[LDA+U] TiWO3 (100) (space group C2/m, No. 12), 10.4 Å thick (remark: doubtful: it includes the strain energy of another functional's geometry): surface energy per unit area = 1.59 J m-2
[SevenNet-l3i5 (machine-learned potential)] Sr2Cu (space group C2/m), (010) surface, 6.4 Å film: surface energy per unit area = 0.30 J m-2
[HSE06] Ti2RuNiGe2 (space group Pmn21): N(E) within ~0.4 eV of EF = 0.492 states/eV per atom
[BEEF-vdW] WIr3 (001) (space group Pmmn, No. 59), 9.6 Å thick: E_vac − EF = 5.45 eV